First-principles data

## Se1 Sn1 (P2₁/m)
PBEsol results
calculated bandgap: 0.16 eV
observed: Se1 Sn1 (Pnma): band gap = 0.92 eV (single crystal, grown by chemical vapour transport)

## Co1 V15 (Cmmm), neutral vanadium vacancy (Vac_V) (site 4 of 7), periodic cell with 32 atoms
r2SCAN results
average displacement of first-nearest-neighbor atoms away from the defect site: -0.112 Å
displacement d_max of the most displaced host atom: 0.130 Å

## La1 Ni1 P2 V1 (100) surface (I4̄m2), film thickness 3.8 Å
r2SCAN results
surface energy γ: 1.19 J/m2

## Ba2 Ge1 Sn1 (Amm2)
r2SCAN results
average DOS within approximately ±0.2 eV of the Fermi level: 0.303 states/eV per atom
avg. Fermi velocity v_F: 3.129 10⁵ m/s